| Crystal | Symmetry | Theory | Remark | Result |
|---|---|---|---|---|
| W$_{3}$MoSe$_{2}$S$_{6}$ | P$\bar{6}$m2, No. 187 | r2SCAN+rVV10 and r2SCAN | signs depend on the cell's orientation | e$_{22}$ -0.04 C m⁻² |
| double half-Heusler Ti$_{2}$Ni$_{2}$InSb | - | DFT-r2SCAN | - | average on-site force constant of Ti 146 N/m; average on-site force constant of Ni 163 N/m; average on-site force constant of In 166 N/m; average on-site force constant of Sb 197 N/m |
| CaIn$_{2}$Te$_{4}$ | Cccm, No. 66 | r2SCAN and r2SCAN+rVV10 | - | high-frequency dielectric constant ε$_{∞}$ 9.00; ionic part of the relative permittivity 7.29; n 3.00; refractive index anisotropy (Δn) 0.562; reflectance R (hν < E$_{g}$) 0.250; electronic polarizability α$_{e}$ 41.2 Å³ per formula unit |
| TiP$_{2}$Se$_{6}$ | R3, No. 146 | r2SCAN+rVV10 | - | P–P nearest-neighbor distance 2.19 Å; closest P–Se contact distance 2.20 Å; closest Ti–Se contact distance 2.56 Å |